HSE06 hybrid DFT gives Hg2ZnSeTe2 (space group I-4m2) an effective mass of electrons of 0.04 m0.
SOGGA11-X gives the barium calcium arsenide Ba₃Ca₂As₄ (space group C2/m, No. 12) a calculated minimum direct energy gap of 2.020 eV.
CHGNet 0.3.0 (machine-learned potential) predicts that the potassium samarium selenide KSmSe₂ (space group R3̄m, No. 166) (pressurized to 1.5 GPa) (remark: without LO-TO splitting) has a highest phonon wavenumber at q = 0 (without LO–TO splitting) of 145 cm-1.
DFT (PBEsol) predicts that AlGaNSb (space group R3m, No. 160) has an atomic volume of 17.9 A^3/atom.